First-principles data

* (-111)-oriented monoclinic HfO₂ after surface hydroxylation (2.3 × 10¹⁴ terminal and 2.3 × 10¹⁴ bridging OH groups/cm²), Al atom (bonded to 3 C, and to 2 O of the surface) of intact adsorbed AlMe3, adsorption density 0.76 nm⁻²: HSE06 ΔSCF on r2SCAN+rVV10 geometries (remark: its lab check passed, but had no case like this; its calibration, in a metal, may not carry over) core-level Al 2p3/2 binding energy (from the vacuum level of the adsorbate-free surface, calibrated to one measured line) 78.22 eV